Crystal, Symmetry, System, Method, Remark, Substitution energy [eV]
hexagonal In₃Rh₂Ti₃, #189, "Ta(Ti) center, 1 in 9", r2SCAN+D3(BJ), -, 1.0
tetragonal MnCr₂V, #139, "Cd(Mn) center, 1 in 8", r2SCAN+rVV10, -, 2.8
Pb6Se5Te, Pmmm, "As substituting for Se (site 2 of 3), 1 in 20", PET-OMat-S (machine-learned potential), -, 1.4
hexagonal In₂NiIrMg₄, #187, "Ag(Mg) center (next to 3 In, 3 Ir, 4 Mg and 1 Ni), 1 in 16", HSE06 hybrid DFT, doubtful: it includes the strain energy of another functional's geometry, 0.3
trigonal Zr₃HfS₄Se₄, #143, "As(S) center (next to 1 Hf and 2 Zr), 1 in 12", DFT-LDA, doubtful: it includes the strain energy of another functional's geometry, 2.4
tetragonal ordered CaIn₂.₅Ga₀.₅, #139, "Sn(In) center (next to 4 Ca, 2 Ga and 6 In), 1 in 20", DFT (PBEsol), -, -0.2
monoclinic YLaLi₂Te₄, #10, "Na(Li) center (site 2 of 2), 1 in 8", vdW-DF-cx, doubtful: it includes the strain energy of another functional's geometry, 0.1
trigonal In₂Hf₄BN, #164, "Si(In) center, 1 in 8", HSE06 hybrid DFT, -, 0.3
monoclinic HgCN₂, #14, "As(N) center (3-fold site), 1 in 16", rVV10, -, 0.3
alpha-UH₂O₄, -, "Pu(U) center, 1 in 8", DFT (PBEsol), -, 1.6
Ta2Co, I4/mcm, "Pd substituting for Co, 1 in 8", DFT (PBEsol), -, 0.5
Sr2Ca2SbBiO, I4mm, "P substituting for Bi, 1 in 5", r2SCAN+D4, -, -0.3
TaMoS3Te, P2/m, "In substituting for Mo, 1 in 4", vdW-DF, doubtful: it includes the strain energy of another functional's geometry, 2.9
cubic SnNb₃, -, "Ag(Sn) center, 1 in 8", HSE06 hybrid DFT, -, 2.4
zinc-blende InAs, #216, "Ag(In) center, 1 in 16", DFT (PBEsol), doubtful, 1.5
CaRhAl5, P4/mmm, "Ga substituting for Al (12-fold site), 1 in 20", DFT (PBEsol), -, -0.2
VInO₄-V, -, "Ti(In) center, 1 in 4", r2SCAN+D3(BJ), -, -4.0
monoclinic ordered InP₀.₅As₀.₅, #8, "Mg(In) center (site 1 of 8), 1 in 16", r2SCAN meta-GGA, -, 0.2
pyrochlore Ta₂Ca₂O₇, -, "Er(Ca) center, 1 in 8", SevenNet-l3i5 (machine-learned potential), -, -1.0
chalcopyrite GaCuTe₂, -, "Li(Ga) center, 1 in 8", r2SCAN meta-GGA, -, -0.2
tetragonal Co₂SrGeP, #107, "Zn(Ge) center, 1 in 5", HSE06 hybrid DFT, -, 0.7
monoclinic Al₆Ag₅, #12, "Cd(Al) center (next to 2 Ag and 10 Al), 1 in 18", DFT-LDA, doubtful: it includes the strain energy of another functional's geometry, 0.5
tetragonal PdYAs, #129, "P(As) center, 1 in 8", SOGGA, -, -0.2
Ge2Sb4S3Te5, Cm, "Se substituting for S (site 1 of 3), 1 in 9", rVV10, -, 0.2
orthorhombic CuSr₂O₃, #71, "Si(Cu) center, 1 in 5", r2SCAN meta-GGA, -, -2.6
trigonal V₂Ta₄C₃, #156, "Mn(Ta) center (site 3 of 4), 1 in 16", PET-OMat-S (machine-learned potential), -, 1.1
monoclinic Al₂Cu₃CoTi₂, #6, "Hg(Al) center (5-fold site), 1 in 8", PET-MAD-S 1.6 (machine-learned potential), -, 1.3
hexagonal Y₅Sb₃, #193, "As(Sb) center, 1 in 12", OFR2, doubtful: it includes the strain energy of another functional's geometry, -0.3
L12 Cu₃Pt, -, "W(Pt) center, 1 in 8", DFT (PBEsol), -, 2.4
orthorhombic Sc₂S₂Se, #71, "P(Se) center, 1 in 7", HSE06 hybrid DFT, doubtful: it includes the strain energy of another functional's geometry, 2.3
Pb4SSe3, Imm2, "Sb substituting for Pb (site 2 of 3), 1 in 16", SevenNet-0 (machine-learned potential), -, 0.9
cubic GaCa₃O, #221, "Pb(Ga) center, 1 in 7", HSE06 hybrid DFT, -, -1.2